r2SCAN predicts that Co2N (Pnnm) (+3.6% shear strain between [001] and [100]) has a density of states within about 0.2 eV of the Fermi level of 0.795 states/eV per atom, an energy relative to the unstrained cell of 4.282 meV/atom and a shear stress of 4.244 GPa.